Calculations on ScGe2SbSe5 in No. 156 with DFT (LDA) (remark: without LO-TO splitting) yield a highest zone-center phonon of 271 cm-1. With GFN1-xTB (tight binding), we obtain for zinc-blende Si0.5Ge0.5 in No. 216 (+0.5% equibiaxial strain in (001)) an energy relative to the unstrained cell of 0.426 meV/atom and a mean in-plane stress, positive in tension of 0.573 GPa. Calculations on ordered Ga0.25Al0.75As in No. 6 with GW (G0W0@PBE) yield a computed band gap of 1.80 eV. In experiments on Ga0.25Al0.75As (alloy, F-43m), the band gap is 2.0 eV (300 K, indirect, Schottky barrier photoresponse). Calculations on ZnB4Ge in Pmmm (at 6 GPa) with DFT-PBE yield a computed band gap of 0.00 eV. With rigid-ion Morse (force field), we obtain for Mg2ZnO3 in No. 164 ((0001) plane strained biaxially by +2%, remaining dimensions unchanged) a lowest optical phonon at the zone centre (negative if imaginary) of 139.8 cm⁻¹. With PET-OMat-S (machine-learned potential), we obtain for PtNi2GeSi2 in No. 25 a volume of 13.3 Å³/atom. Calculations on TiSiO4 in Cmmm with DFT-r2SCAN yield a hole mass (harmonic mean over directions) of 1.738 m_e. Calculations on Ru2PtCuAl2 in No. 115 (in the Co2PtCuAl2 lattice) with SCAN yield a density of states within about 0.2 eV of the Fermi level of 1.050 states/eV per atom. With DFT-r2SCAN, we obtain for GaPO4 in I-4 (+3.6% uniaxial strain along [110]) a lattice constant c of 7.318 Å, a density of 2.978 g/cm³, a mean distance to the nearest neighbour of 1.580 Å, a shortest distance from P to its first shell of neighbours of 1.530 Å, a longest distance from P to its first shell of neighbours of 1.532 Å and a mean transverse strain of -0.591 %. Experimentally, unstrained GaPO4 (P3121) has a density of 3570 kg/m³. Calculations on In3PAs2 in No. 21 with DFT (LDA) yield an energy relative to the C2221 order of 1.218 meV/atom. Calculations on Cu12Sn3Sb in No. 25 with DFT-r2SCAN yield a density of states within about 0.4 eV of the Fermi level of 0.231 states/eV per atom. Calculations on HfTiO4 in Pmc21 (+1.5% biaxial strain in the (100) plane) with DFT-PBEsol yield a volume of 18.7 Å³/atom. Calculations on ordered WSe0.5Te1.5 in No. 156 (under 4.5 GPa) with PET-OMAD-S+D3(BJ) (machine-learned potential) yield a lowest optical phonon at the zone centre (negative if imaginary) of 38.95 cm⁻¹. Calculations on Cs5RbBr6 in No. 10 with DFT-PBE (remark: without LO-TO splitting) yield a highest zone-center phonon of 88 cm-1. With DFT-PBEsol, we obtain for B2 AuCd in Pm-3m (+2.4% biaxial strain in the (001) plane, other dimensions held) (remark: without LO-TO splitting) a highest zone-center phonon of 107 cm-1. With PET-OMat-S (machine-learned potential), we obtain for ZnPbS2 in No. 123 a lowest optical phonon at the zone centre (negative if imaginary) of -142.1 cm⁻¹. With DFT-PBE, we obtain for Cs2YAgF6 in No. 225 (+4.5% equibiaxial strain in (110)) an electron effective mass of 0.59 m_e. Calculations on ScYN2 in No. 156 with GW (G0W0@PBE) yield a computed smallest direct gap of 2.889 eV. Calculations on La2LuAlO6 in No. 148 with DFT (LDA) (remark: without LO-TO splitting) yield a highest zone-center phonon of 720 cm-1. With DFT-PBEsol, we obtain for β-quartz germanium(IV) oxide in No. 180 an electron effective mass of 0.39 m_e. Calculations on hcp Ag in P63/mmc (+1% uniaxial strain along [0001], other dimensions held) with DFT-PBE (remark: without LO-TO splitting) yield a highest zone-center phonon of 151 cm-1. With PET-OMat-S (machine-learned potential), we obtain for TiNbMoN3 in No. 44 a lowest optical phonon at the zone centre (negative if imaginary) of -149.5 cm⁻¹. Calculations on YInN2 in No. 156 with DFT (LDA) yield a bulk modulus of 114 GPa. With r2SCAN+rVV10, we obtain for Be3ZnO4 in No. 121 a shear modulus (Hill average) of 114.7 GPa, a Young's modulus (Hill average) of 289.9 GPa, an elastic constant C11 of 314.9 GPa, an elastic constant C12 of 153.5 GPa and an elastic constant C13 of 158.3 GPa.